(101) surface of α-cristobalite SiO$_2$ with 4.9 Q³ silanols/nm², band of the umbrella of CH3 bonded to N (4 modes per cell) at the reacting site after the step O-SiMe3* + SiH(NMe2)3 → O-SiH(NMe2)2* + SiMe3(NMe2) (earlier: SiMe3(NMe2) binds at O-H and loses NMe2 as HNMe2), 1.6 nm² cell
functional: DFT (PBEsol)
remark: such values missed their lab check in r2SCAN+rVV10; the product may have lower forms
harmonic vibrational frequency (intensity-weighted average): 1384 cm^-1

OH-terminated m-HfO$_2$(-111) (terminal OH: 2.3 nm⁻², bridging OH: 2.3 nm⁻²), Cl atom (bonded to W) of intact adsorbed WCl6, coverage 0.76 per nm²
functional: PBEsol ΔSCF on r2SCAN+rVV10 geometries
remark: not checked against measurements; at best metastable, as a reacted form is lower; a bond of the surface opens; less sure, as electrons probably drifted into a level that the hole pulls down
Cl 2p3/2 XPS chemical shift referenced to the Cl atom bonded to W in the free WCl$_6$ molecule: -2.04 eV

amorphous Si$_3$N$_4$ with 4.3 NH$_2$/nm² and 4.3 NH/nm², band of the scissor of NH2 bonded to Si (2 modes per cell) at the reacting site after the step N-H* + Hf(NMe2)4 → N-Hf(NMe2)3* + HNMe2, 1.2 nm² cell
functional: rev-vdW-DF2
remark: such values missed their lab check in r2SCAN+rVV10; one small patch, and a learned potential made the glass; the product may have lower forms
harmonic vibrational frequency (intensity-weighted average): 1490 cm^-1

wurtzite GaN [P63mc], B on Ga's site next to Mn on Ga's site, charge +1, C1 symmetry, local vibrational mode: the highest of 10
functional: r2SCAN meta-GGA
remark: may lie within the host's longitudinal optical band
change in harmonic wavenumber when the defect's boron-11 atom is replaced by boron-10: 16.6 cm^-1

Cu$_2$O(111) (clean surface), Si atom (bonded to 2 N and 2 C) of intact adsorbed SiMe2(NMe2)2, coverage 0.81 per nm²
functional: HSE06 ΔSCF on r2SCAN+rVV10 geometries
remark: not checked against measurements; another termination may be more stable; the surface is metastable, as it has a lower form
Si 2p3/2 core-level shift relative to Si bonded to 2 N and 2 C in gas-phase SiMe2(NMe2)2: 0.72 eV

the aqueous cleavage of the Si-N bond of SiF3-NHSiH3 (a cluster model of silicon nitride) by water, no further explicit waters, etchant at 1 mol/L, an alternative to the lowest path found, associative path
functional: LC-ωPBE-D3(BJ)/SMD//B3LYP-D4
remark: this method missed its lab check; ωB97M-V's Si-N barriers are far below those from measured etch rates
overall free-energy barrier ΔG‡ (25 °C, largest climb from the reactants or any earlier minimum): 101.8 kJ/mol

α-Al$_2$O$_3$ [R-3c], Na atom occupying an Al lattice site (NaAl), charge +1, spin 3/2, about C3 symmetry, nucleus: Al with 6 O at 1.78 to 2.03 Å, 1.96 Å from the atom with the most spin, mean of 3 alike
functional: PBEsol on HSE06 geometries
remark: the ground state is unsure; the isotropic part lacks core polarization
isotropic ²⁷Al HFCC: -4.74 MHz
²⁷Al dipolar hyperfine coupling b (A$_∥$ = a$_{iso}$ + 2b): 0.22 MHz

ZrHfO$_4$ [Pc], La–W defect pair (LaZr–WHf), polar orthorhombic phase, Hf and Zr in alternate (001) planes, charge -3, spin 1, about C1 symmetry, nucleus: O with 2 Zr at 2.14 to 2.22 Å, 1 W at 2.21 Å and 1 Hf at 2.24 Å, 2.21 Å from the atom with the most spin
functional: HSE06 hybrid DFT
oxygen-17 hyperfine interaction tensor eigenvalue closest to zero: 0.65 MHz
¹⁷O HFC principal value A$_{ii}$ (second largest in magnitude): -4.22 MHz
largest-magnitude principal value of the ¹⁷O hyperfine tensor: -7.07 MHz
core-polarization contribution to the ¹⁷O isotropic hyperfine coupling constant: 1.59 MHz

3C-SiC, Sc atom occupying a Si lattice site (ScSi), 3C polytype, charge 0, spin 1/2, about C3v symmetry, nucleus: Si with 4 C at 1.87 to 1.88 Å, 1.87 Å from the atom with the most spin, mean of 3 alike
functional: r2SCAN on HSE06 geometries
∫(ρ↑ − ρ↓) dV over the atom's Voronoi cell: 0.000 electrons

H$_2$O on Rh(111) with 2.5 Me-amd nm⁻² preadsorbed, 1.57 nm² cell, Me-amd: N,N'-dimethylacetamidinate
functional: optB88-vdW//rev-vdW-DF2
remark: the same calculation in rev-vdW-DF2 missed its lab check on clean surfaces
binding energy to the surface (negative if bound): -0.63 eV

AlN, Sb atom occupying a N lattice site (SbN), charge +1, spin 1/2, about C3v symmetry, nucleus: Al with 4 N at 1.88 to 1.89 Å, 4.56 Å from the atom with the most spin, mean of 6 alike
functional: DD-PBE0 on HSE06 geometries
remark: the isotropic part lacks core polarization
isotropic ²⁷Al HFCC: 0.52 MHz
²⁷Al dipolar hyperfine coupling b (A$_∥$ = a$_{iso}$ + 2b): 0.35 MHz

monoclinic ZrO$_2$, Si–Sr defect pair (SiZr–SrZr), charge -1, spin 1/2, about C1 symmetry, nucleus: Si with 4 O at 1.62 to 1.69 Å, part of the defect, 3.07 Å from the atom with the most spin
functional: HSE06 hybrid DFT
remark: this charge is never the stable one; the isotropic part lacks core polarization
²⁹Si A-tensor principal component of least magnitude: 10.8 MHz
²⁹Si principal hyperfine coupling constant (intermediate in magnitude): 11.9 MHz
²⁹Si A-tensor eigenvalue of greatest magnitude: 12.6 MHz

excess Au atom in non-crystalline HfSiO$_4$, charge +2, Fermi level at mid-gap, mean over cells' lowest sites
functional: r2SCAN meta-GGA
remark: not checked against measurements; a learned potential made the glass
incorporation energy with respect to bulk Au: 3.66 eV
E$_{sol}$ vs. isolated Au atom: 0.23 eV

uncovered (0001) face of ruthenium, C atom (bonded to O and Cr, and to 3 Ru of the surface; one of 3 alike) of intact adsorbed Cr(CO)6, coverage 0.99 per nm²
functional: PBEsol ΔSCF on r2SCAN+rVV10 geometries
remark: not checked against measurements; at best metastable, as a reacted form is lower
C 1s CLS with the bare substrate's work function added, vs. gaseous Cr(CO)$_6$ (C site bonded to O and Cr): -2.93 eV

atomic Si adsorbed on Si-terminated C54-TiSi2(111) precovered with 8.8 Si per nm², 1.82 nm² cell
functional: RPBE//rev-vdW-DF2
remark: the same calculation in rev-vdW-DF2 missed its lab check on clean surfaces; the surface itself rearranges; the search may have missed a lower arrangement of the layer; the clean surface's cell may differ in width
adsorption energy difference from the bare surface (positive if weaker): -0.20 eV

a Si dangling bond (backed by three Si) near the interface of Al2O3 on Si(001), 0.5 Å into the Si from interface 2, the lower (001) face of Si against Al2O3, total charge 0, reaction: Si-F + H2O → Si-OH + HF
functional: HSE06 hybrid DFT
remark: one path at one site in one model; an end point may not be fully relaxed; more than one step, with one saddle converged; not checked against measurements
transition state (TS) energy with the non-interacting neutral passivated defect and H$_2$O gas molecule as the reference: 1.27 eV

shorted capacitor of polar (Pca21) Hf0.5Zr0.5O2 (001) on Ti-ended TiN(111) and under Nb-ended NbN(111), 8 cation planes thick, ordered alloy, rock-salt TiN and rock-salt NbN strained to fit the film, abrupt single-domain model, polarization counted from cubic fluorite, polarized away from the top interface
functional: PBEsol on r2SCAN+rVV10 geometries
remark: not checked against measurements; an electrode reconstructed; the film became distorted at an interface
normal component of the electric field within the film (negative if directed against the polarisation): -2.9 MV/cm

amorphous In-Zn mixed oxide with a molar In-to-Zn ratio of 1:1, In atom (bonded to 6 O at 2.07 to 2.31 Å), defect-free, quenched sample 6
functional: r2SCAN meta-GGA
remark: such values missed their lab check, which had only other elements; a learned potential made the glass
¹¹⁵In quadrupolar coupling constant C_Q: -215 MHz
electric field gradient asymmetry parameter: 0.56

the transition state of the gas-phase ligand exchange Al(CH3CH(CH3)O)(CH3)2 + GeH4 → AlH(CH3CH(CH3)O)(CH3) + GeH3CH3, singlet path
functional: ωB97X-D3(BJ)
forming Ge–C bond length: 2.34 Å
MBO of the forming Ge–C bond: 0.47

gas-phase oxidative addition of CH$_3$OH to Ru(CH$_2$CHCHCH$_2$)(CO)$_2$ to form RuH(CH$_2$CHCHCH$_2$)(CH$_3$O)(CO)$_2$
functional: ωB97M-V//ωB97X-D3(BJ)
remark: this method missed its lab check on transition metals' reaction enthalpies; a species has a lower, rearranged form
298 K reaction enthalpy: -0.9 kJ/mol
Gibbs free energy change for the reaction at 100 °C and 1 bar: 62.5 kJ/mol
Gibbs free energy change for the reaction at 200 °C and 1 bar: 79.5 kJ/mol
Gibbs free energy change for the reaction at 300 °C and 1 bar: 96.4 kJ/mol
Gibbs free energy change for the reaction at 400 °C and 1 bar: 113.1 kJ/mol

GaInZnO$_4$ [R3m], Al atom occupying a Zn lattice site (AlZn), ordered model, charge +1, no free-carrier scattering, 1e20 defects/cm³
functional: PBEsol (partly with r2SCAN force constants) + T-matrix and Boltzmann transport
remark: the same calculation in r2SCAN missed its lab check on dopants that give free carriers; the defect's scattering is probably a little low; the real, disordered material conducts heat much less well
lattice thermal conductivity along the c axis at 300 K: 15.7 W/m-K

reaction MoCl$_4$* + SiCl$_3$* → MoCl$_3$* + SiCl$_4$* on tetragonal MoSi$_2$(110) with a mixed Mo/Si termination
functional: rev-vdW-DF2
remark: this method missed its lab check
energy barrier measured from the isolated adsorbed reactants: 1.07 eV

decomposition of surface-bound HCOOH to surface-bound COOH and H on Mo(321) with 10.8 coadsorbed F atoms per nm², 1.11 nm² cell
functional: RPBE//rev-vdW-DF2
remark: not checked against measurements; the layer rearranges into a higher form than its reference, and a lower one may exist
reaction energy with each species adsorbed separately: 0.28 eV